## Ca<sub>3</sub>SiO<sub>5</sub> (space group P6<sub>3</sub>mc, #186)
r2SCAN results
E<sub>f</sub>: -3.3 eV atom⁻¹
experiment: Ca3SiO5 (phase not stated): formation enthalpy -2929.2 kJ/mol, or -3.3732 eV/atom (single crystal, 298 K)

## Sr<sub>2</sub>PbO<sub>4</sub> (space group Pbam, #55)
HSE06 with spin-orbit coupling where it matters, over all directions results
electron band mass: 0.40 m₀